| compound | symmetry | system | method | remark | E_surf [J/m2] |
|---|---|---|---|---|---|
| tetragonal NiTi4Zn(101) | P4/mmm, No. 123 | 11.4-Å-thick slab | HSE06 | doubtful: it includes the strain energy of another functional's geometry | 2.3 |
| rhombohedral Ni9Ti2Zr(0001) | R-3m, No. 166 | 18.7-Å-thick slab | r2SCAN+SOC | - | 2.5 |
| tetragonal InNb3(110) | P4/mmm, No. 123 | 4.8-Å-thick slab | HSE12s | doubtful: it includes the strain energy of another functional's geometry | 1.9 |
| Rh2Pt5 | C2/m | (001) surface, 18.2 Å film | LDA | doubtful: it includes the strain energy of another functional's geometry | 2.9 |
| α-GaHO2(010) | - | 7.4-Å-thick slab | HSE06 | - | 1.3 |
| TiRhP | P-62m | (10-10) surface, 21.5 Å film | MS-PBEl | doubtful: it includes the strain energy of another functional's geometry | 2.3 |
| V2MoPd | P4/mmm | (110) surface, 4.3 Å film | vdW-DF3-opt2 | doubtful: it includes the strain energy of another functional's geometry | 2.4 |
| orthorhombic AuCaIn(100) | Pnma, No. 62 | 14.6-Å-thick slab | PBEsol | - | 0.9 |